1. In6N5P [P3m1]: r2SCAN calculated density 6.407 g/cm³, average nearest-neighbor distance 2.197 Å, lattice constant a 3.634 Å, unit-cell parameter c 17.90 Å, mean first-shell distance ⟨R⟩ for the In site 2.190 Å
2. IrNiSi2 [P4mm]: LDA calculated density 10.27 g/cm³, average nearest-neighbor distance 2.340 Å, lattice constant a 3.184 Å, unit-cell parameter c 4.897 Å, average of the 6 shortest interatomic distances from the Ir site 2.442 Å
3. In4SrBaP4 [P-3m1]: PBE calculated density 4.811 g/cm³, average nearest-neighbor distance 2.769 Å, lattice constant a 4.197 Å, unit-cell parameter c 18.29 Å, average of the 3 shortest interatomic distances from the P site 2.670 Å
4. FePt [Pm-3m]: PBEsol (remark: not the ground state) calculated density 15.14 g/cm³, average nearest-neighbor distance 2.615 Å, lattice constant a 3.019 Å, average of the 8 shortest interatomic distances from the Pt site 2.615 Å; vs expt.: FePt (tetraferroplatinum, P4/mmm): density 15.07 g/cm³
5. B1 zinc oxide, -1% equibiaxial strain in (001): PBEsol calculated density 6.978 g/cm³, average nearest-neighbor distance 2.116 Å, minimum first-shell distance around O 2.116 Å, first-shell O bond distance (max.) 2.163 Å, lattice strain Δd/d0 of the (001) planes 1.224 %; vs expt.: unstrained ZnO (rock salt, Fm-3m): density 6.91 g/cm³
6. Ta3W4 [C2/m]: PBEsol calculated density 18.50 g/cm³, average nearest-neighbor distance 2.756 Å, lattice constant a 9.584 Å, lattice constant b 4.532 Å, unit-cell parameter c 5.310 Å, lattice angle β of the conventional cell 95.91 deg
7. CaAlGe [P-6m2]: PBEsol calculated density 3.479 g/cm³, average nearest-neighbor distance 2.712 Å, lattice constant a 4.226 Å, unit-cell parameter c 4.311 Å, average of the 12 shortest interatomic distances from the Ca site 3.256 Å
8. platinum monogermanide [F-43m]: PBE calculated density 9.974 g/cm³, average nearest-neighbor distance 2.437 Å, lattice constant a 5.628 Å, average of the 4 shortest interatomic distances from the Pt site 2.437 Å